DFT results

DD-RSH-CAM with spin-orbit coupling predicts that monoclinic Mg₂O₄Zr [C2/m] has a calculated band-gap energy of 7.5 eV.